We ran r²SCAN on Zr3N2 [R-3c] and found that its lattice parameter a is 5.650 angstrom and its c-axis lattice parameter is 15.71 angstrom.